Relaxed structures from a DFT study of these cases:
- an O vacancy with added F near the interface of Si4O5N2 on Si(001)
- an O vacancy near the interface of Si4O5N2 on Si(001)

They can include metastable forms and reference structures, such as a clean host or a free molecule. Learned potentials proposed many of the starting structures, and made any amorphous part.

A periodic cell (FH6N22O53Si154, charge +1), relaxed in r2SCAN:
236
Lattice="11.5491 0 0 0 11.5491 0 -0.5436 -0.5228 28.8671" pbc="T T T"
O 10.943 7.438 0.172
O 0.424 11.382 0.312
O 3.331 11.358 0.328
Si 10.331 11.459 0.509
Si 2.211 3.621 0.646
Si 9.334 3.932 0.63
O 5.182 6.083 0.594
Si 4.599 7.594 0.642
Si 4.973 11.312 0.638
Si 5.234 3.357 0.864
Si 9.499 7.523 1.025
Si 2.299 7.632 1.011
Si 1.874 11.388 1.129
Si 9.578 1.836 1.809
O 5.593 8.13 1.816
Si 1.798 5.572 2.021
Si 9.564 9.638 1.987
Si 5.502 1.51 2.144
Si 5.495 5.309 2.053
Si 1.849 1.873 2.216
Si 9.39 5.596 2.269
Si 5.555 9.71 2.294
Si 1.835 9.456 2.382
Si 7.601 1.751 3.266
Si 11.368 1.881 3.408
Si 11.421 5.592 3.444
Si 7.399 5.655 3.443
Si 7.627 9.687 3.408
Si 3.655 5.592 3.505
Si 11.357 9.477 3.521
Si 3.701 1.754 3.626
Si 3.704 9.583 3.74
Si 7.504 3.675 4.734
Si 7.501 7.644 4.727
Si 11.373 -0.082 4.782
Si 7.588 -0.036 4.827
Si 11.366 7.521 4.825
Si 3.703 3.709 4.912
Si 11.386 3.72 4.859
Si 3.701 7.531 4.88
Si 3.644 -0.082 5.043
Si 9.413 7.538 6.143
Si 9.485 -0.103 6.19
Si 1.75 3.684 6.235
Si 5.647 3.676 6.213
Si 9.42 3.704 6.161
Si 1.741 7.536 6.196
Si 5.639 7.561 6.194
Si 1.672 11.434 6.249
Si 5.657 11.431 6.216
Si 9.419 5.626 7.54
Si 1.707 9.473 7.535
Si 9.444 9.478 7.508
Si 1.721 1.774 7.605
Si 5.621 1.763 7.587
Si 9.454 1.789 7.566
Si 1.744 5.621 7.581
Si 5.646 5.622 7.553
Si 5.61 9.483 7.55
Si 3.673 1.724 8.91
Si 7.532 1.735 8.933
Si 3.696 5.607 8.918
Si 7.532 5.609 8.947
Si 11.35 5.609 8.926
Si 3.643 9.475 8.867
Si 7.533 9.471 8.902
Si 11.353 9.465 8.899
Si 11.361 1.756 8.951
Si 3.676 3.636 10.25
Si 3.65 7.572 10.249
Si 7.514 -0.187 10.311
Si -0.185 3.663 10.288
Si 7.513 3.65 10.264
Si -0.184 7.563 10.267
Si 7.522 7.561 10.273
Si -0.185 11.36 10.304
Si 3.647 11.351 10.278
Si 5.554 -0.211 11.65
Si 1.762 3.607 11.621
Si 5.589 3.623 11.613
Si 9.422 3.591 11.607
Si 1.734 7.519 11.648
Si 5.572 7.618 11.601
Si 9.451 7.566 11.623
Si 9.444 -0.202 11.673
Si 1.748 11.33 11.678
Si 5.501 5.633 12.809
Si 9.46 5.561 12.82
Si 1.738 5.533 12.939
Si 1.737 1.7 13.044
Si 5.561 1.692 13.011
Si 9.428 1.7 13.05
Si 1.781 9.415 13.079
Si 9.431 9.449 13.073
Si 5.594 9.477 13.106
Si 7.475 5.673 13.991
Si -0.232 5.357 14.215
Si 3.671 5.608 14.284
Si -0.196 1.647 14.423
Si 7.476 1.617 14.394
Si 3.666 1.754 14.414
Si -0.178 9.347 14.404
Si 3.69 9.404 14.522
Si 7.537 9.535 14.515
Si 7.292 3.763 15.251
Si -0.176 7.27 15.503
Si 7.444 7.433 15.535
Si 3.58 3.74 15.721
Si 3.736 -0.15 15.802
Si -0.286 3.538 15.818
Si 3.686 7.406 15.845
Si -0.172 11.253 15.809
Si 7.595 -0.144 16.113
Si 9.027 3.722 16.709
Si 9.389 6.902 16.659
Si 5.592 4.355 16.765
Si 5.707 6.699 16.92
Si 1.64 6.798 16.89
Si 1.758 0.201 17.001
H 1.718 1.696 16.956
Si 1.68 4.308 17.047
Si 5.534 -0.106 17.35
N 9.213 5.284 17.395
Si 9.723 -0.066 17.495
O 8.256 2.611 17.729
O 1.338 7.771 18.192
O 6.031 3.884 18.315
N 9.594 7.53 18.274
O 5.265 10.066 18.264
N 5.601 1.28 18.464
O 1.982 3.681 18.546
O 6.173 6.836 18.499
O 10.241 1.099 18.558
Si 6.867 2.522 18.593
O 9.816 10.188 18.715
Si 9.598 5.919 18.909
Si 1.811 -0.016 19.33
Si 9.155 8.72 19.317
O 11.051 5.445 19.45
Si 1.731 8.328 19.644
O 3.32 8.668 19.64
Si 4.344 9.926 19.616
N 3.489 -0.119 19.697
Si 4.503 1.299 19.841
Si 7.001 6.961 19.879
N 7.59 8.629 19.901
N 1.029 9.97 19.851
N 1.02 1.498 19.963
Si 1.916 3.048 20.04
Si 10.858 1.362 20.068
O 7.403 2.293 20.095
N 8.425 5.91 20.138
Si 10.953 10.141 20.201
N 3.47 2.531 20.6
O 10.187 8.8 20.623
O 7.513 -0.327 20.743
O 1.281 7.095 20.655
Si 0.381 5.695 20.805
O 10.552 -0.033 20.879
O 10.143 2.51 20.938
O 1.279 4.3 20.95
O 5.329 9.707 20.879
H 6.045 6.754 20.963
Si 6.939 9.735 21.047
Si 7.045 1.169 21.229
N 5.364 1.163 21.37
Si 8.991 5.643 21.758
N 10.724 5.88 22.038
Si 3.905 1.672 22.136
H 2.924 0.594 22.219
Si 9.251 2.665 22.317
O 8.616 4.148 22.265
O 8.014 1.613 22.445
O 7.364 9.274 22.542
O 8.076 6.709 22.555
F 0.853 11.052 22.86
Si 7.253 7.856 23.331
O 5.664 7.496 23.375
O 10.207 2.419 23.585
O 4.041 2.186 23.677
Si 10.989 6.228 23.723
H 1.228 4.724 23.801
O 10.878 7.824 24.051
N 0.885 5.52 24.324
O 3.271 8.178 24.322
Si 1.149 -0.379 24.42
H 7.113 4.462 24.367
O 9.667 5.626 24.46
O 2.674 0.086 24.594
Si 4.739 7.588 24.702
N 7.873 7.833 24.923
O 0.178 0.77 24.981
Si 3.73 1.237 25.005
Si 10.489 1.801 25.058
N 0.926 9.618 25.081
N 7.15 5.039 25.195
Si 8.422 6.172 25.345
Si 10.953 8.87 25.303
O 4.641 6.107 25.393
O 9.837 10.034 25.367
O 5.073 0.487 25.476
Si 2.238 8.617 25.513
O 9.211 1.015 25.651
N 5.412 8.703 25.826
O 10.848 3.025 26.024
Si 1.382 5.663 25.983
Si 7.091 8.912 26.049
N 7.317 10.629 26.045
Si 8.945 -0.467 26.249
O 3.099 2.131 26.179
Si 5.779 5.235 26.197
O 1.809 7.206 26.175
O 2.537 4.631 26.457
O 2.995 9.483 26.635
Si 6.017 0.019 26.721
O 10.899 8.053 26.697
N 5.16 3.771 26.846
N 0.05 5.402 27.045
N 8.916 6.258 26.961
Si 3.458 3.442 27.08
Si 4.481 9.188 27.174
O 6.582 1.371 27.417
Si -0.379 3.778 27.409
O 6.333 6.137 27.436
Si 10.499 6.658 27.437
O 7.492 8.468 27.565
O 9.286 11.031 27.832
N 5.134 10.617 27.894
Si 6.142 2.846 27.982
Si 7.667 6.885 27.971
O 0.783 2.934 28.144
O 4.373 7.964 28.21
O 7.507 3.553 28.487
O 9.992 3.772 28.482
H 1.25 7.362 28.519
N 3.229 3.085 28.773

A periodic cell (FH6N22O53Si154, charge -1), relaxed in r2SCAN:
236
Lattice="11.5491 0 0 0 11.5491 0 -0.5436 -0.5228 28.8671" pbc="T T T"
O 10.957 7.394 0.154
O 3.335 11.332 0.329
O 0.399 11.351 0.372
Si 10.311 11.429 0.541
Si 9.357 3.9 0.601
O 5.187 6.074 0.594
Si 4.609 7.587 0.631
Si 4.977 11.292 0.614
Si 2.229 3.619 0.658
Si 5.242 3.342 0.868
Si 9.514 7.504 1.002
Si 2.308 7.63 1.003
Si 1.877 11.378 1.127
Si 9.577 1.823 1.816
O 5.594 8.121 1.816
Si 1.816 5.573 2.024
Si 9.565 9.61 1.996
Si 5.503 1.49 2.139
Si 5.506 5.301 2.051
Si 1.859 1.865 2.216
Si 9.417 5.575 2.24
Si 5.563 9.705 2.283
Si 1.845 9.45 2.383
Si 7.599 1.747 3.269
Si 11.374 1.879 3.406
Si 7.421 5.645 3.424
Si 11.431 5.593 3.439
Si 7.628 9.677 3.41
Si 3.669 5.594 3.508
Si 11.364 9.476 3.522
Si 3.707 1.748 3.628
Si 3.714 9.587 3.737
Si 7.503 3.675 4.733
Si 7.505 7.636 4.719
Si 11.372 -0.08 4.785
Si 7.588 -0.039 4.828
Si 11.366 7.524 4.822
Si 3.705 3.709 4.911
Si 11.387 3.721 4.854
Si 3.707 7.538 4.879
Si 3.646 -0.081 5.049
Si 9.414 7.548 6.141
Si 5.658 -0.11 6.226
Si 9.483 -0.094 6.197
Si 1.748 3.692 6.233
Si 5.646 3.685 6.215
Si 9.419 3.711 6.16
Si 1.74 7.549 6.188
Si 5.643 7.567 6.19
Si 1.671 -0.106 6.253
Si 9.413 5.638 7.535
Si 1.699 9.481 7.537
Si 9.437 9.488 7.514
Si 1.714 1.787 7.609
Si 5.619 1.777 7.596
Si 9.447 1.802 7.574
Si 1.734 5.638 7.569
Si 5.638 5.636 7.552
Si 5.608 9.489 7.555
Si 3.664 1.745 8.917
Si 3.679 5.635 8.905
Si 7.525 5.634 8.94
Si 11.343 5.631 8.92
Si 3.634 9.487 8.87
Si 7.527 9.487 8.913
Si 11.345 9.481 8.907
Si 7.526 1.762 8.95
Si 11.355 1.777 8.961
Si 3.651 3.676 10.236
Si 3.63 -0.183 10.278
Si 7.502 -0.167 10.323
Si 11.351 -0.17 10.314
Si 7.503 3.694 10.271
Si 11.354 3.696 10.29
Si 3.632 7.586 10.256
Si 7.513 7.574 10.281
Si 11.352 7.578 10.273
Si 1.749 3.646 11.626
Si 9.416 3.647 11.614
Si 5.556 3.69 11.594
Si 5.557 7.636 11.604
Si 9.441 7.59 11.636
Si 1.736 -0.201 11.689
Si 5.53 -0.188 11.652
Si 9.431 -0.174 11.687
Si 1.715 7.539 11.661
Si 5.482 5.673 12.849
Si 9.465 5.603 12.865
Si 1.709 1.735 13.038
Si 5.504 1.761 12.953
Si 9.396 1.755 13.035
Si 1.724 5.562 12.968
Si 1.753 9.432 13.098
Si 5.574 9.487 13.105
Si 9.415 9.47 13.085
Si 7.468 5.723 14.024
Si 7.398 1.703 14.313
Si -0.225 5.412 14.283
Si 3.642 5.667 14.335
Si -0.227 1.691 14.406
Si 3.643 1.799 14.398
Si -0.203 9.386 14.437
Si 3.671 9.405 14.529
Si 7.507 9.586 14.509
Si 7.278 3.803 15.268
Si -0.159 7.324 15.592
Si 7.444 7.484 15.562
Si 3.71 -0.126 15.748
Si 3.548 3.777 15.735
Si -0.251 -0.223 15.794
Si -0.295 3.551 15.852
Si 3.646 7.445 15.944
Si 7.511 -0.008 15.985
Si 9.384 6.894 16.693
H 1.717 1.739 16.84
Si 9 3.698 16.752
Si 5.566 4.381 16.775
Si 1.729 0.238 16.896
Si 5.718 6.735 16.958
Si 1.667 4.355 17.108
Si 1.603 6.855 17.095
Si 5.489 -0.138 17.309
Si 9.521 -0.1 17.401
N 9.223 5.262 17.402
O 8.226 2.602 17.788
O 8.982 9.981 17.862
O 5.224 10.005 18.169
O 5.973 3.846 18.302
N 9.626 7.478 18.292
N 5.558 1.217 18.455
O 6.26 6.86 18.505
O 1.314 7.655 18.493
Si 6.801 2.485 18.614
O 2.005 3.755 18.602
O 10.024 0.669 18.78
Si 9.646 5.897 18.926
Si 9.206 8.905 19.056
Si 1.66 -0.063 19.196
O 11.06 5.311 19.472
Si 4.306 9.79 19.548
N 3.397 -0.263 19.606
O 3.449 8.418 19.584
N 0.917 1.492 19.736
Si 4.414 1.138 19.806
Si 7.118 7.003 19.878
N 7.765 8.615 19.943
Si 1.833 2.91 19.994
Si 1.911 7.915 20.04
O 10.397 9.369 19.98
O 7.261 2.293 20.143
N 8.456 5.863 20.134
Si 10.849 1.071 20.177
Si 0.229 10.073 20.485
N 3.386 2.378 20.559
O 1.71 6.378 20.663
O 7.531 -0.324 20.766
Si 0.426 5.402 20.832
O 5.387 9.67 20.761
O 10.016 2.222 20.969
H 6.141 6.813 20.951
Si 6.993 9.709 20.995
O 1.082 3.913 21.063
N 1.248 8.969 21.108
O 11.043 -0.168 21.227
Si 6.94 1.123 21.245
N 5.261 1.004 21.354
Si 9.017 5.588 21.731
N 10.755 5.81 22.026
Si 3.799 1.541 22.089
O 8.614 4.095 22.206
H 2.792 0.484 22.252
Si 9.148 2.573 22.299
O 7.84 1.616 22.503
O 7.335 9.242 22.529
O 8.134 6.656 22.579
Si 7.274 7.818 23.291
O 5.694 7.416 23.369
O 3.992 2.108 23.621
O 10.051 2.435 23.62
H 1.316 4.733 23.749
Si 11.017 6.183 23.692
O 10.907 7.778 24.05
H 7.115 4.457 24.347
N 0.905 5.465 24.313
O 3.288 8.111 24.297
O 9.708 5.592 24.476
O 0.101 0.676 24.636
O 2.651 0.075 24.72
Si 4.76 7.542 24.677
N 7.891 7.811 24.9
Si 3.747 1.229 24.99
Si 10.492 1.745 24.993
N 0.935 9.59 25.094
N 7.171 5.013 25.19
Si 1.2 -0.287 25.314
Si 8.445 6.152 25.316
Si 10.97 8.829 25.285
O 4.658 6.075 25.401
O 9.852 9.992 25.415
O 5.111 0.503 25.457
Si 2.244 8.559 25.463
O 9.269 0.983 25.734
N 5.428 8.674 25.798
O 11.005 2.908 25.982
Si 1.387 5.622 25.961
Si 7.108 8.89 26.015
N 7.331 10.611 26.039
O 3.146 2.146 26.166
Si 5.806 5.215 26.194
O 1.814 7.164 26.16
Si 8.96 11.045 26.277
O 2.554 4.624 26.482
O 3.007 9.425 26.595
Si 6.032 0.006 26.702
O 10.907 8.004 26.684
F 1.128 0.072 26.86
N 5.184 3.758 26.858
N 8.918 6.228 26.947
N 0.047 5.347 27.018
Si 3.482 3.44 27.085
Si 4.495 9.161 27.14
O 6.595 1.347 27.431
Si -0.354 3.711 27.361
O 6.343 6.117 27.441
Si 10.506 6.611 27.412
O 7.499 8.45 27.54
Si 7.681 6.873 27.949
N 5.128 10.601 27.864
O 9.258 10.973 27.872
Si 6.147 2.822 27.987
O 0.792 2.925 28.177
O 4.394 7.955 28.202
O 9.961 3.667 28.375
O 7.491 3.544 28.518
H 1.254 7.355 28.513
N 3.243 3.077 28.779

A periodic cell (FH6N22O53Si154, charge +1), relaxed in HSE06:
236
Lattice="11.5491 0 0 0 11.5491 0 -0.5436 -0.5228 28.8671" pbc="T T T"
O 10.946 7.358 0.18
O 3.319 11.347 0.325
O 0.425 11.38 0.317
Si 10.334 11.447 0.54
Si 9.337 3.887 0.637
O 5.174 6.066 0.612
Si 4.958 11.29 0.646
Si 2.214 3.602 0.671
Si 4.593 7.573 0.667
Si 5.224 3.338 0.883
Si 9.504 7.491 1.028
Si 2.295 7.611 1.044
Si 1.871 11.377 1.146
Si 9.583 1.815 1.842
O 5.593 8.119 1.825
Si 1.803 5.551 2.047
Si 9.573 9.614 1.992
Si 5.49 5.295 2.069
Si 5.497 1.489 2.155
Si 1.854 1.858 2.239
Si 9.396 5.566 2.269
Si 5.551 9.697 2.304
Si 1.832 9.446 2.398
Si 7.598 1.736 3.28
Si 11.373 1.875 3.43
Si 7.403 5.637 3.448
Si 7.629 9.677 3.408
Si 3.657 5.582 3.523
Si 11.42 5.58 3.457
Si 11.355 9.472 3.536
Si 3.705 1.744 3.645
Si 3.703 9.579 3.751
Si 7.502 3.665 4.744
Si 7.503 7.635 4.725
Si 11.372 -0.087 4.796
Si 7.59 -0.048 4.835
Si 11.363 7.514 4.832
Si 3.706 3.702 4.926
Si 11.385 3.715 4.875
Si 3.701 7.528 4.888
Si 3.645 -0.089 5.058
Si 9.41 7.538 6.147
Si 9.483 -0.103 6.2
Si 1.751 3.686 6.244
Si 5.649 3.675 6.222
Si 9.416 3.703 6.17
Si 1.739 7.539 6.198
Si 5.642 7.562 6.194
Si 5.66 11.429 6.225
Si 1.671 -0.113 6.26
Si 9.415 5.629 7.543
Si 1.704 9.475 7.539
Si 9.441 9.48 7.514
Si 1.719 1.779 7.612
Si 5.622 1.765 7.594
Si 9.451 1.792 7.573
Si 1.741 5.629 7.58
Si 5.646 5.627 7.553
Si 5.611 9.484 7.554
Si 3.672 1.737 8.912
Si 7.531 1.746 8.939
Si 3.693 5.624 8.91
Si 7.528 5.62 8.947
Si 11.348 5.622 8.923
Si 3.641 9.485 8.867
Si 7.532 9.48 8.906
Si 11.351 9.476 8.902
Si 11.359 1.768 8.956
Si 3.67 3.66 10.239
Si 3.647 7.583 10.245
Si -0.187 -0.176 10.305
Si 3.644 -0.185 10.274
Si 7.511 -0.175 10.313
Si -0.186 3.683 10.284
Si 7.509 3.666 10.263
Si -0.186 7.575 10.266
Si 7.519 7.57 10.273
Si 5.547 -0.189 11.646
Si 1.761 3.633 11.615
Si 9.422 3.62 11.6
Si 5.577 3.655 11.601
Si 1.733 7.536 11.643
Si 5.566 7.638 11.596
Si 9.448 7.586 11.618
Si 1.748 -0.199 11.675
Si 9.441 -0.18 11.671
Si 9.46 5.587 12.82
Si 5.505 5.659 12.811
Si 1.738 5.556 12.937
Si 1.729 1.728 13.034
Si 5.534 1.731 12.986
Si 9.423 1.734 13.034
Si 1.78 9.432 13.069
Si 5.591 9.495 13.096
Si 9.425 9.468 13.063
Si 7.479 5.726 13.996
Si -0.231 5.39 14.217
Si 7.447 1.69 14.339
Si 3.673 5.631 14.281
Si -0.201 1.672 14.409
Si 3.651 1.774 14.412
Si -0.179 9.376 14.385
Si 3.688 9.42 14.512
Si 7.527 9.588 14.498
Si 7.297 3.816 15.249
Si -0.165 7.306 15.5
Si 7.466 7.488 15.537
Si 3.579 3.764 15.715
Si -0.212 -0.269 15.779
Si 3.705 -0.137 15.797
Si -0.293 3.565 15.805
Si 3.702 7.423 15.842
Si 7.568 -0.034 16.018
Si 9.028 3.777 16.717
Si 9.413 6.966 16.683
Si 5.59 4.392 16.757
Si 5.737 6.735 16.921
Si 1.654 6.816 16.886
Si 1.716 0.157 16.996
H 1.697 1.655 17.007
Si 1.672 4.319 17.033
Si 5.535 -0.07 17.306
Si 9.621 -0.053 17.405
N 9.243 5.338 17.393
O 8.25 2.676 17.74
O 1.369 7.771 18.202
O 5.314 10.094 18.22
O 6.004 3.902 18.305
N 9.637 7.573 18.295
O 9.344 10.2 18.346
N 5.6 1.302 18.438
O 10.202 1.048 18.517
O 1.945 3.664 18.528
O 6.226 6.877 18.49
Si 6.856 2.553 18.583
Si 9.637 5.976 18.907
Si 9.222 8.879 19.249
Si 1.806 -0.086 19.328
O 11.077 5.462 19.451
N 3.508 -0.136 19.647
Si 1.799 8.317 19.646
O 3.396 8.635 19.566
Si 4.389 9.919 19.562
Si 4.496 1.284 19.799
N 1.008 1.444 19.933
Si 7.071 7.01 19.864
N 7.676 8.64 19.932
Si 10.837 1.257 20.007
Si 1.878 3.005 20.007
N 1.142 9.93 19.992
O 7.365 2.301 20.093
N 8.459 5.92 20.129
O 10.243 8.906 20.542
N 3.437 2.495 20.576
O 1.346 7.07 20.66
O 7.517 -0.319 20.792
Si 0.417 5.688 20.788
O 5.36 9.705 20.837
O 10.592 -0.086 20.878
O 10.126 2.417 20.895
O 1.275 4.268 20.939
H 6.104 6.782 20.941
Si 6.97 9.724 21.034
Si -0.25 10.032 20.961
Si 7.018 1.17 21.218
N 5.336 1.15 21.347
Si 9.023 5.645 21.726
N 10.759 5.889 22.035
Si 3.874 1.643 22.084
H 2.878 0.567 22.217
O 8.677 4.143 22.226
Si 9.242 2.638 22.25
O 7.969 1.645 22.442
F 0.158 9.879 22.492
O 8.109 6.674 22.581
O 7.339 9.252 22.554
Si 7.26 7.827 23.311
O 5.676 7.441 23.383
O 4.021 2.143 23.644
O 10.175 2.384 23.554
H 1.414 4.874 23.708
Si 10.999 6.178 23.72
O 10.903 7.772 24.104
H 7.104 4.456 24.35
N 0.885 5.464 24.334
O 3.272 8.094 24.34
O 9.687 5.59 24.476
O 2.678 0.065 24.621
Si 4.762 7.53 24.706
O 0.127 0.689 24.822
Si 1.214 -0.418 24.857
N 7.877 7.805 24.917
Si 3.784 1.245 24.99
Si 10.44 1.777 25.008
N 7.162 5.002 25.197
N 0.937 9.546 25.155
Si 8.427 6.144 25.332
Si 10.922 8.793 25.348
O 4.658 6.059 25.405
O 9.861 9.996 25.436
O 5.088 0.448 25.458
Si 2.271 8.501 25.55
O 9.22 0.958 25.645
N 5.41 8.663 25.828
O 10.922 2.91 26.015
Si 1.373 5.584 25.986
Si 7.091 8.87 26.045
N 7.317 10.59 26.06
O 3.125 2.088 26.178
Si 5.799 5.192 26.207
O 1.821 7.123 26.221
Si 8.936 11.045 26.286
O 2.536 4.567 26.45
O 3.003 9.432 26.629
Si 6.015 -0.019 26.728
O 10.923 7.994 26.739
N 5.167 3.732 26.854
N 0.033 5.325 27.028
N 8.917 6.231 26.952
Si 3.469 3.407 27.097
Si 4.495 9.146 27.188
O 6.562 1.337 27.418
Si -0.379 3.7 27.404
O 6.346 6.091 27.446
Si 10.497 6.586 27.45
O 7.485 8.429 27.559
N 5.12 10.587 27.891
O 9.279 11.032 27.861
Si 6.131 2.807 28.005
Si 7.677 6.852 27.971
O 0.779 2.893 28.173
O 4.363 7.933 28.222
O 9.955 3.675 28.424
O 7.49 3.501 28.522
H 1.245 7.319 28.548
N 3.226 3.058 28.779

A periodic cell (FH6N22O53Si154, charge +1), relaxed in HSE06:
236
Lattice="11.5491 0 0 0 11.5491 0 -0.5436 -0.5228 28.8671" pbc="T T T"
O 10.945 7.42 0.171
O 0.421 11.388 0.341
O 3.329 11.357 0.35
Si 10.332 11.46 0.535
Si 9.336 3.918 0.634
O 5.186 6.089 0.619
Si 4.969 11.309 0.649
Si 2.214 3.628 0.663
Si 4.603 7.597 0.67
Si 5.22 3.364 0.873
Si 9.506 7.518 1.022
Si 2.302 7.628 1.04
Si 1.874 11.39 1.147
Si 9.584 1.835 1.832
O 5.59 8.131 1.847
Si 1.807 5.57 2.048
Si 9.571 9.631 1.999
Si 5.494 5.311 2.071
Si 5.499 1.514 2.15
Si 1.857 1.876 2.232
Si 9.399 5.591 2.269
Si 5.555 9.713 2.311
Si 1.836 9.457 2.398
Si 7.601 1.75 3.275
Si 11.375 1.883 3.423
Si 7.632 9.684 3.415
Si 3.66 5.594 3.526
Si 7.408 5.65 3.45
Si 11.423 5.59 3.456
Si 11.359 9.476 3.536
Si 3.707 1.754 3.64
Si 3.705 9.586 3.755
Si 7.508 3.672 4.742
Si 7.506 7.642 4.731
Si 11.376 -0.081 4.79
Si 7.592 -0.037 4.833
Si 11.369 7.519 4.835
Si 3.709 3.709 4.925
Si 11.389 3.721 4.871
Si 3.705 7.534 4.893
Si 3.647 -0.079 5.056
Si 9.416 7.536 6.149
Si 9.488 -0.103 6.195
Si 1.755 3.685 6.244
Si 5.653 3.675 6.222
Si 9.422 3.702 6.169
Si 1.744 7.535 6.204
Si 5.645 7.56 6.199
Si 5.662 11.43 6.222
Si 1.673 11.434 6.257
Si 9.421 5.625 7.544
Si 1.709 9.473 7.539
Si 9.447 9.478 7.511
Si 1.723 1.774 7.611
Si 5.626 1.761 7.592
Si 9.457 1.788 7.57
Si 1.747 5.622 7.588
Si 5.65 5.622 7.558
Si 5.616 9.483 7.554
Si 3.676 1.722 8.911
Si 7.536 1.734 8.935
Si 3.7 5.608 8.921
Si 7.535 5.61 8.949
Si 11.352 5.609 8.929
Si 3.646 9.475 8.868
Si 7.538 9.471 8.904
Si 11.355 9.466 8.901
Si 11.363 1.756 8.954
Si 3.679 3.635 10.248
Si 3.652 7.573 10.248
Si -0.183 3.664 10.287
Si 7.517 3.65 10.261
Si -0.182 7.564 10.266
Si 7.526 7.561 10.273
Si -0.183 11.36 10.305
Si 3.65 11.35 10.278
Si 7.518 11.361 10.312
Si 5.557 -0.212 11.647
Si 1.765 3.608 11.616
Si 5.593 3.62 11.606
Si 9.425 3.592 11.603
Si 1.736 7.52 11.645
Si 5.575 7.62 11.597
Si 9.454 7.569 11.62
Si 9.447 -0.201 11.672
Si 1.75 11.33 11.676
Si 5.503 5.631 12.796
Si 9.464 5.563 12.812
Si 1.741 5.534 12.932
Si 1.739 1.702 13.039
Si 5.565 1.692 13.004
Si 9.43 1.703 13.045
Si 1.782 9.415 13.075
Si 5.597 9.477 13.103
Si 9.433 9.451 13.07
Si 7.475 5.673 13.975
Si -0.229 5.36 14.207
Si 3.676 5.605 14.27
Si 7.478 1.619 14.386
Si -0.195 1.653 14.414
Si 3.669 1.754 14.404
Si -0.177 9.348 14.399
Si 3.692 9.402 14.513
Si 7.538 9.538 14.511
Si 7.295 3.768 15.238
Si -0.174 7.269 15.499
Si 7.445 7.428 15.517
Si 3.582 3.74 15.706
Si 3.734 -0.149 15.789
Si -0.287 3.544 15.807
Si 3.695 7.399 15.826
Si -0.172 11.26 15.795
Si 7.589 -0.137 16.103
Si 9.386 6.895 16.646
Si 9.024 3.727 16.701
Si 5.593 4.358 16.746
H 1.718 1.719 16.909
Si 5.714 6.697 16.908
Si 1.652 6.789 16.87
Si 1.757 0.223 16.977
Si 1.683 4.306 17.029
Si 5.523 -0.096 17.345
N 9.215 5.285 17.393
Si 9.72 -0.059 17.481
O 8.244 2.611 17.71
O 1.371 7.753 18.178
O 6.024 3.882 18.293
N 9.572 7.536 18.254
O 5.257 10.08 18.258
N 5.589 1.288 18.452
O 1.978 3.686 18.531
O 6.182 6.843 18.484
O 10.234 1.097 18.551
Si 6.858 2.523 18.576
O 9.815 10.19 18.693
Si 9.589 5.933 18.904
Si 1.807 -0.002 19.305
Si 9.147 8.727 19.301
O 11.04 5.469 19.45
Si 1.737 8.332 19.625
O 3.321 8.682 19.64
Si 4.34 9.942 19.61
N 3.481 -0.107 19.682
Si 4.492 1.31 19.83
N 1.029 9.975 19.802
N 1.014 1.507 19.942
Si 7.001 6.977 19.869
N 7.586 8.646 19.892
Si 1.908 3.058 20.025
Si 10.856 1.357 20.059
O 7.394 2.29 20.076
N 8.424 5.933 20.137
Si 10.956 10.14 20.159
N 3.458 2.536 20.592
O 1.278 7.11 20.642
O 10.192 8.804 20.59
O 7.505 -0.319 20.758
Si 0.377 5.714 20.797
O 10.567 -0.044 20.858
O 10.139 2.488 20.944
O 1.271 4.315 20.929
H 6.038 6.772 20.949
O 5.325 9.724 20.869
Si 6.932 9.742 21.046
Si 7.031 1.18 21.218
N 5.352 1.177 21.354
Si 8.991 5.658 21.755
N 10.725 5.902 22.036
Si 3.894 1.675 22.125
H 2.915 0.595 22.209
O 8.63 4.157 22.243
Si 9.241 2.667 22.314
O 7.989 1.637 22.436
O 7.348 9.267 22.536
O 8.061 6.707 22.554
F 0.899 10.99 22.849
Si 7.239 7.854 23.33
O 5.653 7.497 23.382
O 10.172 2.418 23.596
O 4.041 2.175 23.669
Si 10.983 6.238 23.723
H 1.23 4.744 23.787
O 10.874 7.83 24.065
N 0.872 5.521 24.325
O 3.271 8.169 24.341
Si 1.158 -0.401 24.408
H 7.109 4.463 24.375
O 9.656 5.638 24.448
O 2.671 0.089 24.598
Si 4.74 7.585 24.716
O 0.164 0.745 24.921
N 7.859 7.835 24.921
Si 3.734 1.233 25.002
Si 10.489 1.783 25.051
N 0.931 9.609 25.097
N 7.151 5.04 25.201
Si 8.417 6.18 25.339
Si 10.958 8.864 25.323
O 4.651 6.107 25.405
O 9.836 10.017 25.41
O 5.07 0.475 25.477
Si 2.238 8.6 25.53
O 9.225 0.999 25.672
N 5.408 8.7 25.841
O 10.888 2.987 26.024
Si 1.374 5.65 25.982
Si 7.087 8.912 26.055
N 7.316 10.628 26.064
O 3.118 2.131 26.178
Si 5.786 5.235 26.208
O 1.808 7.188 26.184
Si 8.945 -0.474 26.278
O 2.529 4.617 26.448
Si 6.007 0.014 26.728
O 10.918 8.036 26.707
O 2.993 9.458 26.656
N 5.16 3.776 26.859
N 0.042 5.381 27.041
N 8.919 6.264 26.952
Si 3.459 3.443 27.082
Si 4.481 9.18 27.193
O 6.557 1.37 27.423
Si -0.381 3.757 27.408
O 6.344 6.13 27.447
Si 10.502 6.644 27.437
O 7.494 8.463 27.565
N 5.127 10.614 27.904
O 9.279 11.032 27.862
Si 6.128 2.842 27.995
Si 7.678 6.885 27.968
O 0.77 2.938 28.179
O 4.381 7.97 28.243
O 7.489 3.53 28.524
O 9.964 3.74 28.45
H 1.254 7.335 28.544
N 3.223 3.094 28.776
